When a surface O atom (bonded to 3 Hf, and to Zr of the adsorbate; 1.3 Å below the adsorbate-free surface's top heavy atom) beside reacted ZrCl4 (split into Cl3Zr (on Hf and O) and Cl (on Hf)) on hydroxylated monoclinic HfO2(-111), with 2.3 terminal OH and 2.3 bridging OH per nm² (coverage 0.76 per nm²) is calculated with r2SCAN+rVV10 (remark: other products may be lower), the min. O-Hf bond distance is 2.24 Å, the length of the longest oxygen–hafnium bond is 2.29 Å and the surface–adsorbate O–Zr bond length is 2.16 Å.